{"formula": "rhombohedral Sr2OTe", "sg": "R-3m", "xc": "DFT-r2SCAN", "calculated band gap [eV]": 1.44}
{"formula": "tetragonal Ni6InAs", "sg": "P4/mmm", "case": "(100) plane strained biaxially by +2.4%", "xc": "DFT-PBE", "calculated band gap [eV]": 0.00}
{"formula": "CrFeB8", "sg": "P2/m", "case": "+1.2% biaxial strain in the (001) plane", "xc": "DFT-PBEsol", "average volume per atom [Å³/atom]": 7.3}
{"formula": "tetragonal Sr2ZrTiO6", "sg": "I4/m", "case": "uniaxial strain ∥ [001]: +0.5%", "xc": "DFT-PBEsol", "average volume per atom [Å³/atom]": 12.7}
{"formula": "orthorhombic K2Zn2Cr2O7", "sg": "Pnn2", "xc": "DFT-r2SCAN", "max. atomic spin moment ms [μ_B]": 1.890}
{"formula": "orthorhombic Na5LiSe6", "sg": "Amm2", "xc": "PET-OMat-S (machine-learned potential)", "remark": "doubtful", "average volume per atom [Å³/atom]": 25.5}
{"formula": "tetragonal La2Mn2O3Se2", "sg": "I4/mmm", "case": "FM ordering", "xc": "revTPSS", "magnetization M [μ_B/atom]": 1.10}
{"formula": "GeBiSbTe4", "case": "sheet", "xc": "DFT-r2SCAN", "direction-averaged hole mass mh (harmonic mean) [m0]": 0.365}
{"formula": "cubic BaTiO3", "lab value": "band gap = 3.41 eV (thermal gap from high-temperature equilibrium conductivity (above 600 C), conductivity minimum vs PO2)", "xc": "PBEsol0", "calculated band gap [eV]": 3.72}
{"formula": "tetragonal CoPt", "sg": "P4/mmm", "case": "in the PdPt lattice", "xc": "EAM (force field)", "remark": "without LO-TO splitting", "highest optical phonon frequency at Γ [cm⁻¹]": 179}
{"formula": "monoclinic Ga4PAsSb2", "sg": "Cm", "case": "(001) plane strained biaxially by -1%", "xc": "DFT-PBE", "longest P–neighbour distance in the first coordination sphere [Å]": 2.458, "relative change in the (001) interplanar spacing [%]": 0.692}
{"formula": "zinc blende SiGe", "sg": "F-43m", "xc": "Tersoff (force field)", "aggregate shear-wave velocity VS [km s⁻¹]": 3.807, "elastic Debye temperature θD [K]": 453.0}
{"formula": "tetragonal In3GaAs2Bi2", "sg": "P-4m2", "xc": "MACE-MPA-0+D3(BJ) (machine-learned potential)", "average volume per atom [Å³/atom]": 31.7}
{"formula": "Y2ScAlN4", "sg": "Cm", "xc": "DFT-r2SCAN", "direction-averaged hole mass mh (harmonic mean) [m0]": 0.648}
{"formula": "LuGaO3", "sg": "P63/mmc", "case": "+1% biaxial strain in the (0001) plane", "xc": "PET-OMAD-S (machine-learned potential)", "E(ε) − E(0) [meV per atom]": 1.867, "average in-plane stress (tensile positive) [GPa]": 2.243}
{"formula": "ReMoO6", "sg": "Cmmm", "case": "-0.75% biaxial strain in the (100) plane", "xc": "DFT-PBE", "average in-plane stress (tensile positive) [GPa]": -3.534}